r²SCAN+rVV10//rev-vdW-DF2 run on loss of one H atom from adsorbed CH3C(N)NCH2O to the Cu(111) surface, leaving CH3C(N)NCHO* and H* (remark: the same calculation in rev-vdW-DF2 missed its lab check) finished: activation barrier from the adsorbed reactant = 0.79 eV
rev-vdW-DF2 on r²SCAN+rVV10 geometries run on amorphous C96H54 (a-C:H, [H] = 36 at.%), reaction C=C + H2O → C(OH)-CH of one molecule with one C=C bond, at one 1.34 Å bond picked as typical, with the attacked C bonded to 1 H and 2 C, and the double bond's other C to 1 H and 2 C at angles of 119° and 121° to the bond (remark: barely checked against measurements; the glass is a bond-switching model; probably about 0.2 eV too low, to judge by coupled cluster on molecules) finished: transition-state energy (relative to the free gas and the empty glass) = 2.53 eV, activation barrier (from the molecule's lowest state beside the bond) = 2.34 eV
DFT (r2SCAN) run on amorphous InGaZnO4 cooled from the melt at 270 K/ps, Zn atom (bonded to 4 O at 2.00 to 2.01 Å), defect-free, quenched sample 3 (remark: such values missed their lab check; a learned potential made the glass) finished: quadrupole coupling C_Q of ⁶⁷Zn = 16.1 MHz, field-gradient asymmetry η = 0.37
harmonic transition-state theory on rev-vdW-DF2 run on loss of one H atom from adsorbed CH3OH to the Ni(111) surface, leaving CH3O* and H* (remark: this method missed its lab check on barriers) finished: log10 of the forward rate constant in s⁻¹ (200 °C) = 5.5, log10 of the forward rate constant in s⁻¹ (300 °C) = 6.9, log10 of the forward rate constant in s⁻¹ (400 °C) = 7.8, log10 of the backward rate constant in s⁻¹ (300 °C, per site at unit coverages) = 1.9, log10 of the reaction probability per collision from the gas (300 °C) = -4.4
DFT (PBEsol) run on ZrO2 (polar orthorhombic Pca2₁) doped with Sb on 6.25% of the cation sublattice and charge-balanced by vacancies on 1.56% of O sites, stress-free, one quasi-random Zr30Sb2O63 cell, uniform polarization reversal with the polar and spacer layers swapping roles (remark: the same calculation in r2SCAN+rVV10 missed its lab check; real films switch at far lower fields) finished: intrinsic coercive field from the path's steepest slope (forward) = 11.1 MV/cm, intrinsic coercive field from the path's steepest slope (backward) = 7.7 MV/cm
r²SCAN+rVV10 run on PH3 adsorbed on Si0.5Ge0.5(100)-(2×1), with one Cl on each dimer atom, coverage 0.82 per nm², intact (remark: one random arrangement of the alloy) finished: net Bader charge on the adsorbate = 0.01 e, vacuum level shift on adsorption = 0.02 eV
rev-vdW-DF2//r²SCAN+rVV10 run on H2S adsorbed on α-quartz SiO2(10-10) with 7.6 vicinal silanols per nm², coverage 0.76 per nm², intact (remark: the same calculation in r2SCAN+rVV10 missed its lab check) finished: adsorption energy (negative if bound) = -0.34 eV
ωB97M-V//ωB97X-D3(BJ) run on gaseous RuCl3, name: ruthenium trichloride finished: change in the cation's energy on relaxing from the neutral's geometry = -0.20 eV, change in the anion's energy on relaxing from the neutral's geometry = -0.77 eV
ωB97M-V/SMD//B3LYP-D4 run on the aqueous cleavage of the Al-O bond of Al(OH)2(H2O)-OAl(OH)2(H2O) (a cluster model of Al2O3) by Cl⁻, 3 further explicit waters, etchant at 1 mol/L, a path on which the metal first binds the new group (remark: this method missed its lab check; the change with temperature is unreliable; the metal has fewer neighbors than in many solids, so may react far more easily than its film; the metal may hold too few waters; ωB97M-V's barriers on metals are below measured ones; forms with a further bridge, which can be much lower, were left out) finished: Gibbs energy barrier at 80 °C (largest rise from the reactants or any minimum reached first) = 47.1 kJ/mol, log10 of the Eyring rate per bond in s⁻¹ (80 °C, 1 mol/L of etchant) = 5.9
optB88-vdW//rev-vdW-DF2 run on reaction O2* → 2 O* on Ru/Si-terminated CsCl-type RuSi(110) precovered with 13.4 O per nm², 0.97 nm² cell (remark: the same calculation in rev-vdW-DF2 missed its lab check on clean surfaces' barriers; the surface itself rearranges; the layer rearranges into a lower form than its reference; the layer has a lower arrangement that the search missed; the layer rearranges into a higher form than its reference, and a lower one may exist; may include a further rebuilding of the surface; the path may rise further; only an estimate, as no saddle converged) finished: reverse activation barrier from the separately adsorbed products = 3.31 eV
hybrid DFT (HSE06) run on β-Si3N4 (P63/m), Re on Si's site, net spin 1 μB at charge -4 and 2 μB at charge -5, in a metastable form at charge -4 (remark: one charge is never the lowest (negative U); a lower electronic state was found; an unsure charge correction) finished: mass-weighted displacement ΔQ between the charge states (-4/-5) = 1.59 amu^½ Å, largest displacement of an atom between the charge states (-4/-5) = 0.14 Å
DD-r²SCAN run on wurtzite AlN (P6_3mc, no. 186), Y_Al-v_Al pair, net spin 1 μB at charge -2 and 0 μB at charge -3, in a metastable form at charge -3 (remark: such values missed their lab check) finished: relaxation energy (charge -2, from the geometry of charge -3) = 1.27 eV, Huang Rhys factor (charge -2, from the geometry of charge -3) = 23, effective phonon energy (charge -2, along the -2/-3 configuration coordinate) = 50 meV, relaxation energy (charge -3, from the geometry of charge -2) = 1.00 eV, Huang Rhys factor (charge -3, from the geometry of charge -2) = 21, effective phonon energy (charge -3, along the -2/-3 configuration coordinate) = 41 meV